Q: What does PBEsol give for PbSrTe₂ in R3̄m, #166?
A: The ΔEf is -1.0 eV atom⁻¹.